First-principles data

Crystal & Symmetry & Theory & Remark & Hole effective mass mh* harmonically averaged over directions [m₀] \\
\hline
monoclinic C13H10P4O5 & C2, #5 & PBEsol+D3(BJ) & doubtful & 2.972 \\
triclinic C4H5N3Se5 & P-1, #2 & vdW-DF-C09 & - & 1.268 \\